HSE03 run on monoclinic Ba2Ca3Ag2 (space group C2/m, #12), (110) surface plane, 8.4 Å thin film finished: DOS within ~0.2 eV of E_F = 0.885 states/eV per atom
rev-vdW-DF2 run on Hf3Cu (space group P4/mmm), (110) surface, 6.6 Å film finished: DOS within ~0.2 eV of E_F = 1.438 states/eV per atom
r²SCAN run on rhombohedral Ag3Al (space group R-3m, #166), (11-20) surface plane, 4.3 Å thin film finished: DOS within ~0.2 eV of E_F = 0.433 states/eV per atom
vdW-DF-C09 run on tetragonal Ir4CuAl5 (space group P4/mmm, #123), (110) surface plane, 8.4 Å thin film finished: DOS within ~0.2 eV of E_F = 0.399 states/eV per atom
r²SCAN run on monoclinic Hf2CuGe2 (space group C2/m, #12), (010) surface plane, 7.6 Å thin film finished: DOS within ~0.2 eV of E_F = 0.658 states/eV per atom
GGA-PBEsol run on tetragonal Nb2Ru (space group I4/mmm, #139), (001) surface plane, 14.4 Å thin film finished: DOS within ~0.2 eV of E_F = 1.409 states/eV per atom
r²SCAN run on Ba3Zn4Ge2 (space group C2/m), (010) surface, 8.8 Å film finished: DOS within ~0.2 eV of E_F = 0.606 states/eV per atom
GGA-PBEsol run on tetragonal Ag4Cu (space group P4/mmm, #123) finished: DOS within ~0.2 eV of E_F = 0.271 states/eV per atom
rMS-RPBEl run on monoclinic Sc5ZrN6 (space group C2/m, #12), (010) surface plane, 14.3 Å thin film finished: DOS within ~0.2 eV of E_F = 0.147 states/eV per atom
HISS run on tetragonal Hf8Sn (space group I4/mmm, #139), (110) surface plane, 13.4 Å thin film finished: DOS within ~0.2 eV of E_F = 1.103 states/eV per atom
r2SCAN+SOC run on tetragonal Ir4PtAl5 (space group P4/mmm, #123) finished: DOS within ~0.2 eV of E_F = 0.169 states/eV per atom
HSEsol run on tetragonal VPdAu (space group I4mm, #107), (110) surface plane, 3.9 Å thin film finished: DOS within ~0.2 eV of E_F = 0.351 states/eV per atom, spin polarization near the Fermi level = 23.17 %
r²SCAN run on RuCuZn2 (space group R-3m) (remark: doubtful) finished: DOS within ~0.2 eV of E_F = 0.468 states/eV per atom
GGA-PBEsol run on cubic TaFe (space group Pm-3m, #221), (110) surface plane, 6.4 Å thin film finished: DOS within ~0.2 eV of E_F = 0.751 states/eV per atom, spin polarization near the Fermi level = 9.89 %, largest local magnetic moment (spin contribution) = 0.599 Bohr magnetons, MAE per atom (> 0 for easy axis) = 0.037 meV per atom, magnetocrystalline anisotropy constant times film thickness, K·t (positive for an easy axis) = 0.278 mJ/m², orbital contribution to the magnetic moment of the most magnetic element = 0.006 Bohr magnetons
v2-sregTM run on Sc2TeS (space group R3m), (11-20) surface, 7.5 Å film finished: DOS within ~0.2 eV of E_F = 0.803 states/eV per atom
GGA-PBEsol run on hexagonal ScRuSi (space group P-62m, #189), (10-10) surface plane, 11.9 Å thin film finished: DOS within ~0.2 eV of E_F = 0.522 states/eV per atom
r2SCAN+SOC run on hexagonal BaZnGa (space group P63/mmc, #194), (11-20) surface plane, 8.7 Å thin film finished: DOS within ~0.2 eV of E_F = 0.969 states/eV per atom
rMS-RPBEl run on Hf6PtTe2 (space group P-62m), (10-10) surface, 6.6 Å film finished: DOS within ~0.2 eV of E_F = 1.113 states/eV per atom
OFR2 run on YRuSi (space group P4/nmm), (100) surface, 18.7 Å film finished: DOS within ~0.2 eV of E_F = 0.745 states/eV per atom
GGA-PBEsol run on LaRhSn (space group P-62m), (10-10) surface, 6.4 Å film finished: DOS within ~0.2 eV of E_F = 0.707 states/eV per atom
HSE run on La2AsSe (space group I41/amd), (001) surface, 12.1 Å film finished: DOS within ~0.2 eV of E_F = 0.318 states/eV per atom
MVS run on Pr2O2S (space group P-3m1) finished: DOS within ~0.2 eV of E_F = 0.644 states/eV per atom, spin polarization near the Fermi level = 100 %, largest local magnetic moment (spin contribution) = 1.860 Bohr magnetons
N12 run on hexagonal TiPo (space group P63/mmc, #194), (10-10) surface plane, 6.5 Å thin film finished: DOS within ~0.2 eV of E_F = 1.160 states/eV per atom
HSE run on hexagonal Pt2Te (space group P63/mmc, #194), (0001) surface plane, 17.4 Å thin film finished: DOS within ~0.2 eV of E_F = 0.268 states/eV per atom